DFT results

C diffusion along the Σ5 (210)[001] symmetric tilt grain boundary in bcc W | RPBE (remark: the same calculation in r2SCAN missed its lab check; may depend on the cell's width) | migration barrier of the interstitial C (along [001]) 1.06 eV
a-In-Zn-O (cation ratio In:Zn = 1:5), O atom (bonded to 3 In and 1 Zn at 1.98 to 2.30 Å), defect-free, quenched sample 4 | r2SCAN with semicore states (remark: such values missed their lab check; a learned potential made the glass) | quadrupole coupling C_Q of ¹⁷O 3.31 MHz
reaction Ni(acac)2(g) + 6 Zn(C2H5)2(g) → Ni(s) + 6 Zn(g) + 15 C2H4(g) + 4 CO(g) + 7 H2(g), acac: acetylacetonate | rev-vdW-DF2 (remark: this method missed its lab check, putting depositions too far uphill) | electronic reaction energy 19.31 eV | reaction free energy with each gas at 1 bar (200 °C) 1.00 eV | reaction free energy with each gas at 1 bar (300 °C) -2.32 eV | reaction free energy with each gas at 1 bar (400 °C) -5.61 eV
SiH₂I₂* dissociation into SiHI₂* and H* on Si-terminated NiSi₂(111) with 8.7 preadsorbed Cl atoms per nm², 1.15 nm² cell | rev-vdW-DF2 (remark: the surface itself rearranges; the layer rearranges into a higher form than its reference, and a lower one may exist) | Si-H distance in the transition state (breaking bond) 2.20 Å | magnitude of the transition state's imaginary frequency (rigid slab) 976 cm-1 | net Bader charge on the adsorbate in the transition state -0.22 e | zero-point correction to the forward barrier -0.09 eV
wurtzite AlN (space group P63mc), Ga on Al's site next to Ge on Al's site, charge 0, spin 1/2, about Cs symmetry, nucleus: Al with 4 N at 1.89 to 1.91 Å, 2.93 Å from the atom with the most spin, mean of 2 alike | PBEsol on HSE06 geometries (remark: this charge is never the stable one) | quadrupole coupling eQVzz/h of ²⁷Al -1.66 MHz | net spin on the atom (in its Voronoi cell) 0.023 electrons
amorphous phase of In-Ga-Zn-O with 3:1:1 cation stoichiometry, In atom (bonded to 6 O; 3.17 Å from the defect) at interstitial H (charge +1; as a hydroxyl; nearest metals Zn at 2.4 Å, Zn at 2.4 Å, In at 2.7 Å, In at 2.9 Å and Ga at 3.0 Å) | HSE06 on r2SCAN geometries (remark: such values missed their lab check, which had only other elements; a learned potential made the glass; the sign means little, as η is near 1) | quadrupole coupling C_Q of ¹¹⁵In -110 MHz
reaction Cu(Cp)* + O* → Cu(cyclo[CCHCHCHCH])* + OH* on Cu(111) | harmonic transition-state theory on optB88-vdW//rev-vdW-DF2 (remark: the same calculation in rev-vdW-DF2 missed its lab check on barriers; an adsorbate's ring lies on the surface, and has nearly left its metal) | log10 of the backward rate constant in s⁻¹ (300 °C, per site at unit coverages) 6.4
a-SiCN:H (21 at.% H, Si₄₆N₃₂C₂₆H₂₈), reaction Si-H + H2 → Si-H + H2 of one molecule with one Si-H bond, at one 1.49 Å bond picked as typical, with the attacked Si bonded to 1 H, 1 N and 2 C, and the leaving H to 1 Si, in the product | r2SCAN+rVV10 (remark: the glass is a bond-switching model) | Bader charge of the attacked Si 2.80 e | Bader charge of the molecule's attacking H -0.67 e
interstitial oxygen near the interface between amorphous ZrO₂ and the underlying amorphous Al₂O₃, 4.9 Å into the amorphous Al2O3 from interface 1, bonded to 2 Al + 1 O at charge +2, bonded to 4 Al at charge -2, Fermi level at the VBM of amorphous ZrO2, against O2 molecules | HISS (remark: one site in one model; not checked against measurements) | formation energy (charge +1) -0.65 eV | formation energy (charge 0) 1.02 eV
gas-phase ion-pair formation e⁻ + Me2S → SMe⁺ (rearranged) + CH3⁻ + e⁻, parent molecule: dimethyl sulfide | ωB97M-V//ωB97X-D3(BJ) (remark: not checked against measurements) | thermochemical threshold energy at 0 K 10.92 eV
amorphous Ga-Zn oxide (Ga:Zn = 2:1), Zn atom (bonded to 5 O; 3.57 Å from the defect) at interstitial H (charge -1; as H on metal; nearest metals Ga at 1.5 Å, Ga at 2.5 Å, Ga at 2.8 Å, Ga at 3.0 Å and Ga at 3.1 Å) | HSE06 on r2SCAN geometries (remark: such values missed their lab check; a learned potential made the glass; usually not the lowest form at this charge) | quadrupole coupling C_Q of ⁶⁷Zn -15.8 MHz
hydroxylated (1̄11) face of monoclinic-phase HfO₂ bearing 2.3 terminal and 2.3 bridging OH groups per square nanometer, C atom (bonded to 3 H and C; one of 2 alike) of intact adsorbed SiH3(NEt2), coverage 0.76 per nm² | PBEsol ΔSCF on r2SCAN+rVV10 geometries (remark: not checked against measurements) | core-level C 1s binding-energy shift (relative to C bonded to 3 H and C in gaseous SiH3(NEt2)) -0.99 eV
a-In-Zn-O (cation ratio In:Zn = 1:1), In atom (bonded to 5 O; 3.43 Å from the defect) at an O vacancy with one H 2.3 Å away (charge -1; as H on metal; the missing O was bonded to 1 In and 3 Zn; the metals nearest to the vacant site are In at 1.5 Å, Zn at 1.7 Å, Zn at 1.9 Å, Zn at 2.4 Å and Zn at 3.4 Å) | HSE06 on r2SCAN geometries (remark: such values missed their lab check, which had only other elements; a learned potential made the glass; it may ionize in a larger cell; metals trap two of the electrons, and in HSE06 such forms are almost never as stable as charge +1) | quadrupole coupling C_Q of ¹¹⁵In 386 MHz
a Si vacancy near the interface of SiO2 on Si(111), 4.7 Å into the Si from interface 2, at a site bonded to 4 Si | HISS (remark: one site in one model; one charge is only metastable; the same calculation in HSE06 missed its lab check) | transition level above valence band of Si (-1/-2) 1.68 eV
AlP (F-43m) with Te on 6.25% of the P sites (1.5×10²¹ cm⁻³), periodic array of neutral dopants, at the undoped r2SCAN lattice, no spin-orbit coupling | LAK on r2SCAN geometries (remark: not checked against measurements) | number of free electrons per dopant 1
aqueous-phase Zr–O bond breaking by the HF₂⁻ anion in zirconium silicate modeled by the ZrF₃-OSi(OH)₃ cluster, 3 further explicit waters, etchant at 1 mol/L, a path on which the metal first binds the new group | LC-ωPBE-D3(BJ)/SMD//B3LYP-D4 (remark: this method missed its lab check; includes the metal's uptake of water; the metal may hold too few waters; forms with a further bridge, which can be much lower, were left out) | Gibbs energy of the reactant complex relative to the separated reactants (25 °C) -79.6 kJ/mol | Gibbs energy of the first transition state relative to the separated reactants (Zr-F forms and H transfer, 25 °C) -43.4 kJ/mol | Gibbs energy of the first intermediate relative to the separated reactants (with the bond whole and a new group other than water on the metal, 25 °C) -94.8 kJ/mol | Gibbs energy of the second transition state relative to the separated reactants (Zr-F forms and H transfer, 25 °C) -52.0 kJ/mol | Gibbs energy of the second intermediate relative to the separated reactants (with the bond whole and a new group other than water on the metal, 25 °C) -102.2 kJ/mol | Gibbs energy of the third intermediate relative to the separated reactants (with the bond whole and a new group other than water on the metal, 25 °C) -110.1 kJ/mol